Simulation summary

- Ga2Al4O9 in No. 165, temperature: 300: PET-OMAD, anharmonic (SCPH), on a structure that the potential relaxed and DFT didn't minimum static SCPH frequency in the supercell at room temperature with a machine-learning interatomic potential 112 1/cm, static-limit frequency of the softest q = 0 optical phonon (if polar) at room temperature from SCPH with a machine-learned force field 112 1/cm, anharmonicity measure σ including zero-point motion at room temperature from SCPH with a machine-learned potential 0.20, F_vib(300 K, SCPH, MLIP) 67.4 meV atom⁻¹, MLIP-based SCPH anharmonicity σ at room temperature excluding zero-point fluctuations 0.18
- Ca3Al2N4 in No. 15, temperature: 300: PET-OMAD, anharmonic (SCPH), on a structure that the potential relaxed and DFT didn't minimum static SCPH frequency in the supercell at room temperature with a machine-learning interatomic potential 73 1/cm, static-limit frequency of the lowest-lying mode that doubles the unit cell, from SCPH at room temperature with a machine-learned force field 87 1/cm, anharmonicity measure σ including zero-point motion at room temperature from SCPH with a machine-learned potential 0.20, F_vib(300 K, SCPH, MLIP) 45.0 meV atom⁻¹, minimum T with no imaginary phonon modes (SCPH + MLIP) 0.0 K, MLIP-based SCPH anharmonicity σ at room temperature excluding zero-point fluctuations 0.18
- YCo2Ga3 in No. 191, temperature: 300: PET-OMat, anharmonic (SCPH), on a structure that the potential relaxed and DFT didn't minimum static SCPH frequency in the supercell at room temperature with a machine-learning interatomic potential 47 1/cm, static-limit frequency of the lowest-lying mode that doubles the unit cell, from SCPH at room temperature with a machine-learned force field 47 1/cm, anharmonicity measure σ including zero-point motion at room temperature from SCPH with a machine-learned potential 0.22, F_vib(300 K, SCPH, MLIP) -26.9 meV atom⁻¹, minimum T with no imaginary phonon modes (SCPH + MLIP) 0.0 K, MLIP-based SCPH anharmonicity σ at room temperature excluding zero-point fluctuations 0.22